With harmonic transition-state theory on optB88-vdW//rev-vdW-DF2, we obtain for the reaction CHCCHCHCHCC* + O* → CCCHCHCHCC* + OH* on the Rh(100) surface (remark: the same calculation in rev-vdW-DF2 missed its lab check on barriers) a log10 of the forward rate constant in s⁻¹ at 200 °C, per site at unit coverages of -0.4, a log10 of the forward rate constant in s⁻¹ at 300 °C, per site at unit coverages of 1.9, a log10 of the forward rate constant in s⁻¹ at 400 °C, per site at unit coverages of 3.5 and a lg(k_rev/s⁻¹) at 300 °C, site-normalised, unit coverages of 4.3.
With harmonic transition-state theory on optB88-vdW//rev-vdW-DF2, we obtain for MoOCl3* → MoCl3* + O* on Mo(110) precovered with 8.0 Cl/nm² (1.12 nm² surface supercell) (remark: the same calculation in rev-vdW-DF2 missed its lab check on clean surfaces' barriers; the layer rearranges into a higher form than its reference, and a lower one may exist; may be too fast, as any rise to the separated fragments isn't counted) a log10 k_fwd (s⁻¹) at 200 °C of 3.8, a log10 k_fwd (s⁻¹) at 300 °C of 5.4, a log10 k_fwd (s⁻¹) at 400 °C of 6.5 and a log10(reaction probability per collision from the gas) at 300 °C, site blocking by the layer ignored of -7.3.